Computed values

At the harmonic transition-state theory on r²SCAN+rVV10//rev-vdW-DF2 level, the reaction Ni(CH2CHCH2)(Cp)* → Ni(cyclo[CCHCHCHCH])(CH2CHCH2)* + H* on Ni/Si-terminated NiSi(111) precovered with 4.3 I per nm² (surface cell area 1.16 nm²) (remark: the same calculation in rev-vdW-DF2 missed its lab check on clean surfaces' barriers; the layer rearranges into a higher form than its reference, and a lower one may exist; the barrier may be too high, as the path starts above the reactants' lowest state; may be too fast, as any rise to the separated fragments isn't counted) shows a log10 kf(200 °C) in s⁻¹ of 5.2, a log10 kf(300 °C) in s⁻¹ of 6.7 and a log10 kf(400 °C) in s⁻¹ of 7.8.
At the r²SCAN level, an In atom (bonded to 6 O; 3.99 Å from the defect) at an O vacancy holding one H (charge -1; as H on metal; the missing O was bonded to 2 In and 2 Zn; nearest metals Zn at 1.8 Å, In at 1.9 Å, In at 1.9 Å, Zn at 2.5 Å and Zn at 3.1 Å) in amorphous phase of In-Ga-Zn-O with 5:1:6 cation stoichiometry (remark: not checked against measurements; a learned potential made the glass; the structure isn't a minimum in HSE06; metals trap two of the electrons, and in HSE06 such forms are almost never as stable as charge +1; without the cell's charged background, about 0.2 eV higher per unit of positive charge; with the core hole its sign may differ) shows an initial-state chemical shift of the In 1s binding energy from its mean in the defect-free film of 0.02 eV and an initial-state chemical shift of the In 1s XPS binding energy from the same atom's defect-free value of 0.05 eV.
According to r²SCAN+rVV10, the band of the wag of NH2 bonded to Si (mixed with the Si-N stretch of NH2 bonded to Hf and Si; one mode per cell) at the reacting site after the step N-H* + N-Hf(NH2)3* → (N)2Hf(NH2)2* + NH3 (earlier: HfCl4 binds at N-H and loses Cl as HCl, then NH3 replaces the grafted group's Cl with NH2, releasing HCl (three times)) on β-Si3N4(0001) with 6.0 NH2 and 6.0 NH per nm² (1.5 nm² cell) (remark: such values missed their lab check in r2SCAN+rVV10; the product may have lower forms) has a ν̃_harm of 745 cm^-1.
According to LDA, antipolar orthorhombic Pbca Hf0.75Zr0.25O2 with a gadolinium cation fraction of 6.25% and a compensating oxygen-vacancy concentration of 1.56% of O sites (relaxed lattice parameters and positions (zero stress), one Hf23Zr7Gd2O63 SQS, no configurational averaging) (remark: not checked against measurements) has an energy relative to the polar orthorhombic Pca2_1 phase of -9.8 meV per formula unit.
According to HSE06 ΔSCF on r²SCAN+rVV10 geometries, a Si atom (bonded to 3 O of the surface) of reacted SiCl2 (split into Si (on O) and 2 × Cl (on Al)) on bare α-Al2O3(0001) (coverage 0.73 per nm²) (remark: not checked against measurements; other products may be lower) has a XPS chemical shift of Si 2p3/2 vs. Si bonded to 2 Cl in SiCl2(g) of -2.96 eV.
According to rev-vdW-DF2//r²SCAN+rVV10, the etch step (*As)2(*AsH)InF → the surface without it + InF(g) (InF leaving; once the site has reacted with 1 HF) on bare InAs(110) (1.57 nm² cell) (remark: not checked against measurements; it's only for a move to another site; the saddle may be that of another motion) has a ΔE‡ of 1.71 eV, a backward barrier from the adsorbed product state of 0.70 eV and a maximum energy climb along the path through desorption, from any state to a later one of 1.75 eV.
At the HSE06 on r²SCAN geometries level, an O atom (neighbours Ga at 1.88 Å (which has 5 O), Ga at 1.90 Å (4 O), Ga at 1.98 Å (6 O), Zn at 2.48 Å (4 O); 2.59 Å from the defect) at interstitial H (charge -1; as H on metal; nearest metals Zn at 1.7 Å, Ga at 1.7 Å, Zn at 2.5 Å, Ga at 2.9 Å and Ga at 3.1 Å) in amorphous Ga-Zn oxide (Ga:Zn = 5:1) (remark: such values missed their lab check; a learned potential made the glass; usually not the lowest form at this charge) shows a C_Q (e²qQ/h) of ¹⁷O of 4.29 MHz and an asymmetry parameter η of the electric field gradient tensor of 0.63.
According to HSE06 on r²SCAN+rVV10 geometries, wurtzite GaN co-doped with Mg (16.7% of cation sites) and Sn (16.7% of cation sites) (zero external stress, single Ga32Mg8Sn8N48 SQS cell, lowest-lying free (unconstrained) switching path found, 48-f.u. cell) (remark: not checked against measurements) has a ferroelectric switching barrier of 95.0 meV per formula unit.
At the binary-encounter-Bethe (BEB) theory on G0W0 levels//ωB97X-D3(BJ) level, gaseous TaCl4(OMe) (name: tetrachloro(methoxo)tantalum) (remark: not checked against measurements) shows an electron-impact ionisation rate coefficient for Maxwellian electrons at kT = 2 eV of 3.9e-16 m³/s, an electron-impact ionisation rate coefficient for Maxwellian electrons at kT = 3 eV of 3.9e-15 m³/s, an electron-impact ionisation rate coefficient for Maxwellian electrons at kT = 5 eV of 2.8e-14 m³/s and an electron-impact ionisation rate coefficient for Maxwellian electrons at kT = 10 eV of 1.6e-13 m³/s.
At the PBEsol on HSE06 geometries level, interstitial H (charge +1; 6.8 Å into the amorphous InGaZnO4 from the interface; nearest its centre are H at 0.0 Å, O at 1.0 Å and O at 2.1 Å) in a stack of a-HfO2 on a-InGaZnO4 (remark: atoms' shifts narrowly missed their lab check; one small model of the interface) shows an initial-state shift in the 1s binding energy of one oxygen atom caused by the defect centered 1.0 Å away of 0.95 eV, an initial-state shift in the 1s binding energy of one oxygen atom caused by the defect centered 2.1 Å away of 0.16 eV, an initial-state shift in the 2p binding energy of one zinc atom caused by the defect centered 2.4 Å away of 0.23 eV, an initial-state shift in the 3d binding energy of one indium atom caused by the defect centered 2.5 Å away of 0.10 eV, an initial-state shift in the 2p binding energy of one zinc atom caused by the defect centered 2.5 Å away of 0.41 eV and a mean initial-state O 1s core-electron binding energy shift (ΔCEBE) induced by the defect on 2 atoms lying 2.8 Å from its centre, the lower in value of 2 classes at that radius of 0.08 eV.
At the r²SCAN+rVV10 level, a surface Co atom (bonded to 9 Co, and to Cl of the adsorbate; 0.1 Å above the adsorbate-free surface's top heavy atom; one of 5 alike) beside the adsorbed product of the step TiCl4 → TiCl3* + Cl* on pristine Co(0001) (at a coverage of 1.19/nm²) (remark: the product may have lower forms) shows a smallest bond length d(Co–Co) of 2.44 Å, a maximum Co–Co bond length of 2.51 Å and a Co–Cl bond length to the adsorbate of 2.58 Å.
At the HSE06 level, the N_O defect in a-In-Ga-Zn-O with a cation ratio of In:Ga:Zn = 2:2:1 (at an O position whose bonds measured 1.85 and 1.86 Å to Ga and 2.25 Å to In before the defect was introduced) (remark: a learned potential made the glass; not checked against measurements, and a related check on crystals missed; the RPA puts such levels lower in energy; one site in one model; includes a lasting rearrangement of the glass) shows a transition level ε(+1/-1) measured down from the CBM of 0.57 eV.
According to G0W0@ωB97X-D3(BJ)//ωB97X-D3(BJ), gaseous W(CO)4(NH3) (name: amminetetracarbonyltungsten) (remark: not checked against measurements) has a binding energy of the occupied level numbered 1 from the HOMO, degenerate sets counted once of 7.3 eV, a binding energy of the occupied level numbered 2 from the HOMO, degenerate sets counted once of 7.5 eV, a binding energy of the occupied level numbered 3 from the HOMO, degenerate sets counted once of 13.2 eV, a binding energy of the occupied level numbered 4 from the HOMO, degenerate sets counted once of 13.4 eV, a binding energy of the occupied level numbered 5 from the HOMO, degenerate sets counted once of 13.8 eV and a binding energy of the occupied level numbered 6 from the HOMO, degenerate sets counted once of 14.1 eV.
According to r²SCAN+rVV10, the band of the rock of CH3 bonded to Si (mixed with the motion of the slab's own bonds; the highest in wavenumber of 3 such; 4 modes per cell) at the reacting site before the step O-H* + HfCl4 → O-HfCl3* + HCl on α-cristobalite SiO2(101) surface with 2.4 trimethylsiloxy and 2.4 OH groups per nm² (cell area 1.6 nm²) (remark: such values missed their lab check in r2SCAN+rVV10; one of several forms of this termination; less sure, as it couples to atoms that were held) has a harmonic frequency ω of the band's lowest-frequency mode of 786 cm^-1 and a position of the band's highest-lying mode in the harmonic approximation of 850 cm^-1.
At the r²SCAN molecular dynamics level, a recoiling S atom in MoS2 (2H polytype, bonded to 3 Mo, 150-atom cell at 0 K, at r2SCAN+rVV10's lattice, kicked along [-0.18 -0.82 1 0.12], 50° from pointing at a bonded neighbour, on a line that passes 0.8 Å from the Mo atom 3.9 Å ahead) shows a maximum kinetic energy of any atom other than the PKA at a recoil energy of 6.91 eV of 1.2 eV, a maximum kinetic energy of any atom other than the PKA at a recoil energy of 9.95 eV of 1.1 eV, a maximum kinetic energy of any atom other than the PKA at a recoil energy of 11.9 eV of 1.1 eV, a maximum kinetic energy of any atom other than the PKA at a recoil energy of 14.3 eV of 2.3 eV, a maximum kinetic energy of any atom other than the PKA at a recoil energy of 17.2 eV of 2.0 eV and a maximum kinetic energy of any atom other than the PKA at a recoil energy of 20.6 eV of 2.7 eV.
At the HSE06 on r²SCAN geometries level, an In atom (neighbours O at 2.08, 2.14, 2.22 and 2.33 Å; H at 1.76 Å; nearest metal Ga at 2.88 Å; 1.76 Å from the defect) at interstitial H (charge -1; as H on metal; nearest metals In at 1.8 Å, In at 2.2 Å, Ga at 3.0 Å, Zn at 3.6 Å and In at 3.7 Å) in amorphous phase of In-Ga-Zn-O with 3:2:1 cation stoichiometry (remark: such values missed their lab check, which had only other elements; a learned potential made the glass; usually not the lowest form at this charge; includes a lasting rearrangement of the glass) shows a C_Q(¹¹⁵In) of -237 MHz and an asymmetry parameter η of the electric field gradient tensor of 0.89.
At the binary-encounter-Bethe (BEB) theory on G0W0 levels//ωB97X-D3(BJ) level, gaseous RuCp(CO)2 (name: dicarbonyl(cyclopentadienyl)ruthenium) (remark: not checked against measurements) shows a total electron impact ionisation cross-section at 8 eV of 0.0886 Å², a total electron impact ionisation cross-section at 10 eV of 0.829 Å², a total electron impact ionisation cross-section at 12 eV of 2.18 Å², a total electron impact ionisation cross-section at 15 eV of 4.35 Å², a total electron impact ionisation cross-section at 20 eV of 9.18 Å² and a total electron impact ionisation cross-section at 30 eV of 16.4 Å².
According to RPBE, bulk RhAl in the CsCl structure, free of defects (stretched perpendicular to the (111) plane at 0 K, zero lateral and shear strain, smallest unit cell, which cannot slip, positive values tensile) has a tensile stress at 18% strain of 24.4 GPa, a tensile stress at 21% strain of 25.1 GPa, a tensile stress at 24% strain of 25.5 GPa, a tensile stress at 27% strain of 25.5 GPa, a tensile stress at 27.75% strain of 25.5 GPa and a tensile stress at 28.5% strain of 25.4 GPa.
According to optB88-vdW//rev-vdW-DF2, the reaction Al(CH3)2(Cp)* → Al(CH3)(Cp)* + CH3* on Al/Cu-terminated η2-CuAl(001) (axes b < c < a) (remark: this method puts whole depositions too far uphill) has a ΔE of reaction with adsorbates at infinite separation of -0.18 eV.
At the LAK on r²SCAN geometries level, a Zn atom (neighbours O at 1.89, 1.91 and 1.92 Å; nearest metal Zn at 2.82 Å; 2.14 Å from the defect) at an O vacancy holding one H (charge 0; as H on metal; the missing O was bonded to 1 Ga and 3 Zn; nearest metals Zn at 1.7 Å, Zn at 2.0 Å, Zn at 2.1 Å, Ga at 2.2 Å and Zn at 3.3 Å) in Ga-Zn-O in the amorphous phase (Ga:Zn at. ratio 1:2) (remark: a learned potential made the glass; this form is never the stable one in HSE06) shows a local s spin magnetization inside the PAW sphere of 0.014 electrons, a p-electron spin moment of the atom within its PAW sphere of 0.029 electrons and a d-projected spin population within the atomic PAW sphere of 0.017 electrons.
According to PBEsol ΔSCF on r²SCAN+rVV10 geometries, an N atom (in C6H18N3Sn; bonded to 2 C and Sn; one of 2 alike) of the adsorbed product of the step O-H* + Sn(NMe2)4 → O-Sn(NMe2)3* + HNMe2 on hydroxylated wurtzite ZnO(10-10) (OH_t 3.0 nm⁻², OH_br 3.0 nm⁻², H2O 3.0 nm⁻²) (at a coverage of 0.75/nm²) (remark: not checked against measurements; the product may have lower forms) has a N 1s core-level shift relative to N bonded to 2 C and Sn in gas-phase Sn(NMe2)4 of -1.17 eV.
According to RPBE ΔSCF on r²SCAN+rVV10 geometries, a Cl atom (in BCl2; bonded to B, and to Cu of the surface) of the adsorbed product of the step BCl3 → BCl2* + Cl* on pristine Cu(111) (at a coverage of 1.14/nm²) (remark: not checked against measurements; the product may have lower forms) has a BE(Cl 2p3/2) + Φ(adsorbate-free surface) − BE(Cl 2p3/2, Cl bonded to B in BCl3 gas) of -3.06 eV.
According to r²SCAN+rVV10//rev-vdW-DF2, the surface reaction AlH(CH3)2* → Al(CH3)2* + H* over Al3Sc(111) (Al/Sc termination) at a Me-amd coverage of 2.5 per nm² (2.03 nm² cell, Me-amd: N,N'-dimethylacetamidinate) (remark: this method puts whole depositions too far uphill) has a ΔE of reaction with adsorbates at infinite separation of -0.30 eV.
According to HSE06 ΔSCF, an O atom (bonded to 1 H at 1.02 Å, 1 Si at 1.67 Å and 1 In at 2.20 Å; bonded to the added H; 1.7 Å into the amorphous SiO2 from the interface) at an O vacancy with added H (charge +1; 1.3 Å into the amorphous SiO2 from the interface) in a stack of a-SiO2 on a-InGaZnO4 (remark: atoms' shifts narrowly missed their lab check; one small model of the interface; includes a wider rearrangement of the stack; atoms move off their sites; the passivant doesn't stay bonded at the defect; a lower structure may be missing; includes this model's interface dipole) has an O 1s binding energy shift relative to the average inside the defect-free amorphous InGaZnO4 of 2.51 eV.
At the r²SCAN-D4//ωB97X-D3(BJ) level, the gas-phase dissociative ionization e⁻ + GeMe3(NiPr2) → GeMe2(NiPr2)⁺ + CH3 + 2 e⁻ (remark: not checked against measurements) shows a thermodynamic threshold energy at 0 K of 8.49 eV.
According to r²SCAN, a vacant Al site near the interface of Si3N4 on both polar faces of Al0.25Ga0.75N (distance into Al0.25Ga0.75N from interface 1 of 5.8 Å, interface 1 being the metal-polar (0001) face of Al0.25Ga0.75N against Si3N4, neighbours 4 N) (remark: one site in one model; the defect moves or rebonds away from this site; the same calculation in HSE06 missed its lab check) has a Fermi level position above the Al0.25Ga0.75N VBM where the stable charge state changes between +3 and 0 of 0.23 eV.
According to r²SCAN+rVV10, the etch step CH3F(g) → CH3 (on 1 As) + F (on 1 Ga) (CH3F breaking its C-F bond) on clean GaAs(110) (1.35 nm² surface cell) (remark: its k-points omit Γ, so the gap may be too wide) has an E_HOMO (slab, before reaction, vs. vacuum) of -5.54 eV and a slab conduction band minimum (CBM) including surface states, relative to vacuum, before reaction of -3.86 eV.
At the r²SCAN with HSE06 band edges level, a substitutional barium impurity at the aluminum site in Al8As7Sb (F-43m) (ordered alloy, 16e site, CN = 4 (As), mean bond 2.48 Å, Ba at -2.39 eV and Al at -0.4 eV relative to their elemental phases, under the growth that favours the defect most) (remark: not converged with the cell's size; the defect may not keep this charge in a larger cell; not checked against measurements) shows an E_form at the VBM (q = +1) of 3.66 eV.
At the LAK on r²SCAN geometries level, an O atom (bonded to 2 Ga and 2 Zn; to 2 Ga and 1 Zn without the defect; 3.73 Å from the defect) at an O vacancy (charge +2; the missing O was bonded to 1 Ga and 3 Zn; nearest metals Ga at 2.1 Å, Zn at 2.7 Å, Zn at 2.8 Å, Zn at 2.9 Å and Ga at 3.2 Å) in Ga-Zn-O in the amorphous phase (Ga:Zn at. ratio 1:1) (remark: such values missed their lab check; a learned potential made the glass; includes a lasting rearrangement of the glass) shows a C_Q (e²qQ/h) of ¹⁷O of -2.59 MHz.
At the PBEsol at r²SCAN's lattice level, F on C's site next to vanadium (V, which isn't a vacancy) on Si's site in 4H-SiC (P63mc) (4H polytype, charge +3, Cs symmetry, atom: the defect's F, with 3 Si as neighbours) shows a highest single-atom vibrational wavenumber with all other atoms frozen of 271 cm^-1.
According to PBEsol, a single W adatom on a coherently strained Mo bilayer on a substrate of Ta(110) (remark: not checked against measurements; the added element's arrangement is assumed) has an adatom migration barrier for hopping in the most favourable direction of 0.842 eV.
According to DD-r²SCAN, a substitutional nickel impurity at the boron site in c-BN (μ_tot(q = +1) = 2 μB, μ_tot(q = 0) = 3 μB) (remark: such values missed their lab check) has a vertical optical emission energy, conduction band to defect, charge +1 before capture of 5.94 eV, an E_opt (vertical), electron photoionization to the conduction band from charge 0 of 6.63 eV and a vertical photoionization energy for hole emission from charge state +1 of 0.74 eV.